DFT results

At the r²SCAN with HSE06 band edges level, F incorporated on the O sublattice in NbO2 (P21/c, monoclinic) (site 4e at 0.4 0.2 0.61, in the growth that favours it most) (remark: further charges may be stable) shows a formation energy with the Fermi level at midgap of 0.00 eV.
According to r²SCAN+rVV10 with HSE06 band edges, a Se-on-Te antisite defect in ordered GeTe0.875Se0.125 (R3m, rhombohedral) (site 3a at 0 0 0.27, in the growth that favours it most) has a formation energy with the Fermi level at midgap of 0.14 eV.